B8 BaO, rubidium dopant on a barium site (Rb_Ba), 1-in-18 replacement by DFT-PBEsol → net spin moment of the cell 0.924 μB, largest spin moment on one atom 0.062 μB